Computed values

Within r2SCAN+rVV10, bilayer PdCl2 (remark: this method failed a lab check: normal stiffness) is found to have a perpendicular interlayer spring constant per unit area (k_⊥) of 53.5 GPa/nm. Within r2SCAN+rVV10 with HSE06 band edges, F-43m ZnS(110) on Cmcm Gd3NbO7(100) (remark: 4f levels left out) is found to have a valence band offset E_v(film) − E_v(substrate) of 1.15 eV and a conduction band offset E_c(film) − E_c(substrate) of 0.29 eV.